{"compound": "MgO", "space_group": "No. 225", "system": "Sn_Mg, in the q = +2 charge state", "method": "r²SCAN", "d_Sn–O (6 nearest O) [angstrom]": 2.06, "Sn–O bond-stretching stiffness for each of the 6 O atoms closest to Sn [eV/Å²]": 9.1}
{"compound": "beta-Ga2O3", "system": "Sn_Ga, octahedral Ga site, +1 charge state", "method": "GGA-PBEsol", "d_Sn–O (3 nearest O) [angstrom]": 2.03, "Sn–O bond-stretching stiffness for each of the 3 O atoms closest to Sn [eV/Å²]": 10.4, "separation between tin and its 4th closest neighboring oxygen atom [angstrom]": 2.08, "Sn–O stretching force constant for the 4th nearest O atom [eV/Å²]": 7.6, "tin–oxygen separation for the 5th to 6th closest neighbouring oxygen atoms [angstrom]": 2.11, "k_stretch(Sn–O) for the 5th–6th nearest O [eV/Å²]": 6.0}
{"compound": "rutile SnO2", "space_group": "No. 136", "method": "HSE", "d_Sn–O (6 nearest O) [angstrom]": 2.06, "Sn–O bond-stretching stiffness for each of the 6 O atoms closest to Sn [eV/Å²]": 7.6}
{"compound": "monoclinic HfO2", "space_group": "No. 14", "system": "Sn_Hf, electrically neutral", "method": "r²SCAN", "separation between tin and its 4th closest neighboring oxygen atom [angstrom]": 2.12, "Sn–O stretching force constant for the 4th nearest O atom [eV/Å²]": 4.7, "separation between tin and its 5th closest neighboring oxygen atom [angstrom]": 2.14, "Sn–O stretching force constant for the 5th nearest O atom [eV/Å²]": 4.0, "separation between tin and its 6th closest neighboring oxygen atom [angstrom]": 2.19, "Sn–O stretching force constant for the 6th nearest O atom [eV/Å²]": 1.7}
{"compound": "bixbyite In2O3", "space_group": "No. 206", "system": "Sn_In, In position of site symmetry S6, defect charge +1", "method": "GGA-PBEsol", "d_Sn–O (6 nearest O) [angstrom]": 2.10, "Sn–O bond-stretching stiffness for each of the 6 O atoms closest to Sn [eV/Å²]": 6.0}